Computed values

According to PBE0-D3(BJ)//ωB97X-D3(BJ), the gas-phase reaction Si(CH3)3(NHSi(CH3)3) + Si(OH)(OSiH3)3 → Si(CH3)3(OSi(OSiH3)3) + Si(CH3)3(NH2) (second reactant: a molecular model of a lone silanol; surface modeled: silica) (remark: not checked against measurements) has an activation enthalpy at 298 K (from separated reactants, singlet path) of 46.4 kJ/mol.
According to rev-vdW-DF2, an ordered monolayer of the amine C18H39N (R-NH2 → RNH2*, R = octadecyl) on bare W(110) (4.72 molecules per nm², 1 per cell) (remark: this kind of calculation missed its lab check; such changes were mostly too negative) has a change in work function on coating of -2.93 eV.
At the PBE0-D3(BJ)//ωB97X-D3(BJ) level, the gas-phase dissociative ionization e⁻ + TaO2Cl → TaOCl⁺ + O + 2 e⁻ (remark: not checked against measurements) shows a thermochemical threshold energy at 0 K of 14.71 eV.
At the HISS level, an O vacancy with added 2 F near the interface of orthorhombic Hf0.5Zr0.5O2(100) on amorphous SiO2 (at a depth of 0.3 Å in orthorhombic Hf0.5Zr0.5O2, measured from interface 1) (remark: one site in one model; shallow levels aren't counted; the defect moves or rebonds away from this site) shows a stable charge with the Fermi level at the VBM of orthorhombic Hf0.5Zr0.5O2 of 2 e and a stable charge with the Fermi level at the CBM of orthorhombic Hf0.5Zr0.5O2 of 0.00 e.
At the rev-vdW-DF2 level, the reaction Rh(C2H4)2(Cp)* → Rh(C2H4)2* + (Cp)* on Al/Rh-terminated RhAl(110) (remark: the saddle is mainly another motion than the bond's breaking) shows a Rh-C distance in the transition state (breaking bond) of 2.13 Å, a magnitude of the transition state's imaginary frequency (rigid slab) of 39 cm-1, a net Bader charge on the adsorbate in the transition state of -0.20 e and a zero-point correction to the forward barrier of -0.11 eV.
At the DFT (r2SCAN) level, Mn replacing Al at the coincidence interface of Al3Sc(111) with O-terminated α-quartz SiO2(0001) (solute on an Al site 3.0 Å from the interface, one per 0.87 nm², 3:4 cell match, 30° rotation, SiO2 strain 1.7% and 1.7%) (remark: not checked against measurements; an idealized interface, with no sites tried inside the SiO2; the partner has distorted; a lower structure may exist) shows a segregation energy from a substitutional site in bulk Al3Sc (negative if bound) of 0.07 eV.
At the LAK on r2SCAN geometries level, an In atom (bonded to 6 O; to 5 O without the defect; 3.66 Å from the defect) at interstitial H (charge -1; as a hydroxyl; nearest metals Zn at 2.5 Å, Zn at 2.6 Å, Ga at 2.7 Å, Zn at 2.8 Å and Ga at 3.2 Å) in amorphous InGaZnO4 generated with a cooling rate of 3 K/ps (remark: such values missed their lab check, which had only other elements; a learned potential made the glass; metals trap two of the electrons, and in HSE06 such forms are almost never as stable as charge +1; includes a lasting rearrangement of the glass) shows a quadrupole coupling C_Q of ¹¹⁵In of 231 MHz.
According to PBEsol on r2SCAN+rVV10 geometries, perovskite (SrTiO3)_8 containing 4 substitutional Ba at Sr positions (one quasi-random cell, (110) film at +2% biaxial strain, space group Cc, pseudocubic axes a ≤ b) (remark: not checked against measurements; for one orientation of the dopants) has a mean Born effective charge of Sr along a of 2.59 e, a mean Born effective charge of Sr along b of 2.59 e, a mean Born effective charge of Sr along c of 2.61 e, a mean Born effective charge of Ba along a of 2.74 e, a mean Born effective charge of Ba along b of 2.74 e and a mean Born effective charge of Ba along c of 2.81 e.
At the rev-vdW-DF2 level, CH3CH2CH2CH2 adsorbed on the Mo(110) surface shows a shortest bond from adsorbate C to surface Mo of 2.25 Å, a shortest bond from adsorbate H to surface Mo of 1.99 Å, a longest C-C bond length within the adsorbate of 1.53 Å and a C-H bond length within the adsorbate of 1.18 Å.
At the DD-PBE0 level, two H trapped at one O vacancy in amorphous In–Ga–Zn–O with an In:Ga:Zn cation ratio of 10:1:1 (site-averaged value) (remark: a learned potential made the glass; not checked against measurements) shows a transition level below conduction band (+2/0) of -0.74 eV and a transition level below conduction band (+2/0, after any downhill hop at each charge) of -0.62 eV.
According to r2SCAN+rVV10, WOF4 adsorbed on the bare (111) facet of Cu (adsorbed as the whole molecule, 1.14 per square nanometre) has a shortest bond from adsorbate W to surface Cu of 3.40 Å, a largest change in W-F bond length on adsorption of 0.016 Å and a largest change in W-O bond length on adsorption of 0.000 Å.
According to r2SCAN on r2SCAN+rVV10 geometries, a C atom (bonded to 3 H and C) of intact adsorbed EtCOOH on clean (0001)-oriented α-Al2O3 surface (surface coverage 0.73 nm⁻²) (remark: at best metastable, as a reacted form is lower) has a Bader charge of C (ground state) of 0.02 e, a Bader charge of C (with the core hole, counting its charge) of -1.08 e and an adsorbate's gain of Bader electrons with the core hole (which overstates the charge transfer) of 0.08.